Calculated properties

When substitutional Na on the Al site in B8 AlP (1 of 24 replaced) is calculated with AM05 (remark: doubtful), the DOS within ~0.4 eV of E_F is 0.272 states/eV per atom.
When a neutral missing Mo atom in MoPtNi2 [I4/mmm, no. 139] (simulation box of 32 atoms) is calculated with r2SCAN, the DOS within ~0.4 eV of E_F is 0.820 states/eV per atom.
When substitutional Bi on the Ti site (site 5 of 6) in Magnéli phase Ti6O11 (1 of 12 replaced) is calculated with BEEF-vdW, the DOS within ~0.4 eV of E_F is 0.452 states/eV per atom, the spin polarisation in the vicinity of the Fermi level is 37.14 %, the total magnetic moment per cell is 2.942 μ_B and the largest atomic spin magnetic moment is 0.541 μ_B.
We ran BEEF-vdW on substitutional S on the N site (next to 4 Hf and 2 Zr) in HfZr3TiN5 [I4mm, no. 107] (1 of 25 replaced) and found that its DOS within ~0.4 eV of E_F is 0.392 states/eV per atom.